Simulation summary

compound  space group  system  theory  remark  result
Ti4C2SnP  P-6m2  -  r²SCAN-L  -  density of electronic states g(E) within roughly 0.2 eV on either side of the Fermi level 0.353 states/eV per atom
La2Fe2Al2C  C2/m  -  PET-OMat-S (machine-learned potential)  -  formation energy per atom -0.31 eV atom⁻¹
VCuAl2  P4/mmm  -  DFT-r2SCAN  -  volume per atom 13.4 Å³/atom
Mn2AuGe  P4/mmm  -  r²SCAN+rVV10  -  formation energy per atom -0.17 eV atom⁻¹
Ag2GaAlO4  Pnnm  -  DFT-HSE06  -  theoretical electronic band gap 2.51 eV
monocalcium gallate  Cmcm  -  MACE-MPA-0 (machine-learned potential)  without LO-TO splitting  highest Γ-point phonon frequency 650 1/cm
WCo  Pmma  -  DFT-PBEsol  -  formation energy per atom 0.02 eV atom⁻¹
SrAuIn2Ge  I4mm  uniaxial [110] strain of +1%  DFT-r2SCAN  -  volume per atom 24.7 Å³/atom
InGaAl3P5  Imm2  +1% biaxial (001) strain at constant perpendicular cell length  HISS  -  theoretical direct gap E_g,dir 2.617 eV
CaLa2GeN  P4/mmm  -  TM  -  formation energy per atom -0.96 eV atom⁻¹
Sr2ZnTeO6  C2/m  -  DFT-r2SCAN  -  CBM effective mass 0.36 m_e
W2VSi6  Fmmm  -  DFT-r2SCAN  -  formation energy per atom -0.35 eV atom⁻¹